{"formula": "Hf1 O3 Sr1", "sg": "Pnma, #62", "case": "Y_Sr, 1 in 8", "xc": "rev-vdW-DF2", "remark": "doubtful: it includes the strain energy of another functional's geometry", "energy of substitution [eV]": 1.31}
{"formula": "Co5 Fe3 Mn3 Si5", "sg": "R3m, #160", "xc": "DFT-PBEsol", "atomic volume [Å^3/atom]": 10.6}
{"formula": "Ag1 C1 Ca2 Ni1", "sg": "P4/mmm, #123", "case": "neutral v_Ag, 30-atom cell, from the pure elements", "xc": "PET-OMat-S (machine-learned potential)", "defect formation enthalpy ΔH_f [eV]": 0.45}
{"formula": "Pb1 Te2 Zn1", "sg": "R3m, #160", "xc": "SCAN", "remark": "doubtful: it includes the strain energy of another functional's geometry", "enthalpy of formation [eV per atom]": -0.27}
{"formula": "B1 Ir6 Sc2", "sg": "Fm-3m, #225", "case": "(111) facet, 13.8 Å film", "xc": "DFT (LDA)", "average DOS within approximately ±0.2 eV of the Fermi level [states/eV per atom]": 0.720}
{"formula": "Ti2Pt", "sg": "I4/mmm", "xc": "OFR2", "average DOS within approximately ±0.4 eV of the Fermi level [states/eV per atom]": 0.695}
{"formula": "Ca1 O4 Se1", "sg": "Cmce, #64", "case": "N_O (site 1 of 3), 1 in 16", "xc": "DFT-r2SCAN", "energy of substitution [eV]": 4.75}
{"formula": "Ba1 Bi1 H1 Mg1", "sg": "P4/nmm, #129", "case": "(100) facet, 9.4 Å film", "xc": "DFT (LDA)", "computed min. direct gap [eV]": 1.128}
{"formula": "Cu1 Li5 O4", "sg": "P-1, #2", "case": "(100) facet, 9.9 Å film", "xc": "DFT-r2SCAN", "surface energy γ [J m⁻²]": 0.66}
{"formula": "N2 Si1", "sg": "Pa-3, #205", "case": "(001) facet, 4.4 Å film", "xc": "DFT-PBEsol", "absorptance of the freestanding film at 589 nm [%]": 0.000, "absorptance of the freestanding film at 193 nm [%]": 10.31}
{"formula": "SrRh2Sn2", "sg": "Cmme", "case": "Sb substituting for Sn (5-fold site), 1 in 12", "xc": "DFT-HSE06", "average DOS within approximately ±0.4 eV of the Fermi level [states/eV per atom]": 0.470}
{"formula": "Al2 C2 Mo3 Nb1", "sg": "P3m1, #156", "xc": "WC", "average DOS within approximately ±0.4 eV of the Fermi level [states/eV per atom]": 0.529}
{"formula": "Co1 Cr2", "sg": "I4/mmm, #139", "case": "(101) facet, 9.4 Å film", "xc": "optB88-vdW", "computed E_g [eV]": 0.00}
{"formula": "Ag1 Y4", "sg": "I4/mmm, #139", "xc": "SevenNet-l3i5 (machine-learned potential)", "atomic volume [Å^3/atom]": 29.5}
{"formula": "C6 Cr1 Mo3 Ta2", "sg": "P3m1, #156", "case": "neutral v_Ta (site 1 of 2), 48-atom cell, from the pure elements", "xc": "PET-MAD-S 1.6 (machine-learned potential)", "defect formation enthalpy ΔH_f [eV]": 4.82}
{"formula": "ordered Sc2Cd0.5Zn0.5O4", "sg": "F-43m, #216", "case": "neutral v_O (next to 3 Sc and 1 Zn), 28-atom cell, from the pure elements", "xc": "WC", "remark": "doubtful: it includes the strain energy of another functional's geometry", "defect formation enthalpy ΔH_f [eV]": 5.92}
{"formula": "Co3 Rh1", "sg": "P6_3/mmc, #194", "case": "(0001) facet, 8.1 Å film", "xc": "DFT-PBEsol", "average nearest-neighbor distance ⟨d_NN⟩ [angstrom]": 2.429, "z_max − z_min of the slab's atomic positions [angstrom]": 6.123, "shortest interatomic contact [angstrom]": 2.405}
{"formula": "Br3 Fr1 Ni1", "sg": "P6_3/mmc, #194", "case": "neutral v_Fr, 30-atom cell", "xc": "DFT-r2SCAN", "net spin magnetisation per cell [Bohr magnetons]": 11, "largest atomic spin magnetic moment [Bohr magnetons]": 1.472}
{"formula": "Ta2MnFe", "sg": "Fm-3m", "xc": "mBEEF", "average DOS within approximately ±0.2 eV of the Fermi level [states/eV per atom]": 0.622, "avg. Fermi velocity v_F [10⁵ m/s]": 3.447, "near-E_F spin polarization [%]": 66.29, "largest atomic spin magnetic moment [Bohr magnetons]": 1.579}
{"formula": "Cl6 Li2 Mn1 Pb1", "sg": "R-3, #148", "xc": "HISS", "elastic stiffness constant C33 [GPa]": 52.58, "elastic stiffness constant C44 [GPa]": 13.51, "highest Γ-point phonon frequency of the simulation cell [cm^-1]": 279.7, "largest atomic spin magnetic moment [Bohr magnetons]": 4.652, "VRH Poisson's ratio": 0.309, "aggregate compressional wave velocity V_P [km s⁻¹]": 3.763}
{"formula": "Mo3 Ta2", "sg": "P4/mmm, #123", "case": "(110) facet, 6.7 Å film", "xc": "r²SCAN+SOC", "remark": "doubtful: it includes the strain energy of another functional's geometry", "surface energy γ [J m⁻²]": 3.08}
{"formula": "TaPtAl", "sg": "F-43m", "xc": "DFT-PBEsol", "electron effective mass m* [mₑ]": 0.14}
{"formula": "Ge2Si10H3", "case": "sheet, with Cl for the outermost H", "xc": "sX-LDA", "computed min. direct gap [eV]": 1.269}
{"formula": "Ba1 Na1 O6 Ta2", "sg": "Cmmm, #65", "case": "neutral Na_Ta, 30-atom cell", "xc": "vdW-DF3-opt1", "average DOS within approximately ±0.4 eV of the Fermi level [states/eV per atom]": 0.509}
{"formula": "Co1 Ru1 Si3 V1", "sg": "R3m, #160", "case": "Pd_Ru, 1 in 4", "xc": "DFT-r2SCAN", "average DOS within approximately ±0.4 eV of the Fermi level [states/eV per atom]": 0.571}
{"formula": "BaMgAgGe2", "sg": "I-4m2", "xc": "PET-OMAD-S (machine-learned potential)", "remark": "without LO-TO splitting", "highest Γ-point phonon frequency [cm^-1]": 244}
{"formula": "La2HfZrPt2", "sg": "Ibam", "xc": "DFT-HSE06", "computed E_g [eV]": 0.00}
{"formula": "Ca6 Ge2 O1", "sg": "P2_1/c, #14", "case": "F_O, 1 in 4", "xc": "DFT (LDA)", "remark": "doubtful: it includes the strain energy of another functional's geometry", "energy of substitution [eV]": 1.08}
{"formula": "Al2 V5", "sg": "C2/m, #12", "case": "(100) facet, 9.1 Å film", "xc": "DFT (LDA)", "vacuum work function [eV]": 4.13}
{"formula": "Ag1 Au2 Mg3 Y3", "sg": "P-62m, #189", "xc": "MACE-MPA-0 (machine-learned potential)", "enthalpy of formation [eV per atom]": -0.57}
{"formula": "LuVO3", "sg": "Pnma", "case": "(001) surface, 10.3 Å film", "xc": "rMS-RPBEl", "vacuum work function [eV]": 3.19}
{"formula": "Be3 N2", "case": "(10-10)-oriented film, about 7 Å thick", "xc": "DFT-PBEsol", "lattice parameter a [angstrom]": 2.837, "unit cell dimension b [angstrom]": 9.710, "average nearest-neighbor distance ⟨d_NN⟩ [angstrom]": 1.651, "thickness excluding van der Waals radii [angstrom]": 6.444}